DFT results

We ran r²SCAN+rVV10 on a WCd3Hg8Te12(001) slab in P1 and found that its surface energy is 0.25 J/m2.
We ran r2SCAN on a Zn2Ti4O(111) slab in C2/m and found that its surface energy is 1.86 J/m2.
When the (111) surface of Ca2MoO5 in C2 is calculated with r2SCAN, the surface energy is 0.77 J/m2.
We ran r2SCAN on a FeB-type LaSi(110) slab and found that its surface energy is 0.93 J/m2.
We ran r2SCAN on the (20-1) surface of OsSi15C16 in Cm (remark: may be polar) and found that its surface energy is 2.90 J/m2.
When the (01-15) surface of Sc8CN3 in R-3m is calculated with r²SCAN+rVV10, the surface energy is 1.68 J/m2.
We ran r2SCAN on a Pt3TmSi2(10-1) slab in C2/m and found that its surface energy is 1.52 J/m2.
When a Ba4MgC4N8F2(10-1) slab in P21/c is calculated with r2SCAN, the surface energy is 0.65 J/m2.